PET-OMat-S (machine-learned potential) predicts that Al3 Ni1 Pt1 (space group P3m1) has a lowest zone-centre optic mode frequency (negative when imaginary) of 142.2 cm^-1.

PET-OMat-S (machine-learned potential) predicts that hexagonal tungsten disilicide (space group P6222) ((0001) biaxial strain, ε = -1.2%) has a lowest zone-centre optic mode frequency (negative when imaginary) of 141.0 cm^-1.

SevenNet-l3i5 (machine-learned potential) predicts that C1 Si2 Sn1 Te8 (space group P3m1) has a lowest zone-centre optic mode frequency (negative when imaginary) of -34.80 cm^-1.

MACE-MPA-0 (machine-learned potential) predicts that Co3 Mg1 O4 (space group P3m1) (remark: not the ground state) has a lowest zone-centre optic mode frequency (negative when imaginary) of 79.61 cm^-1.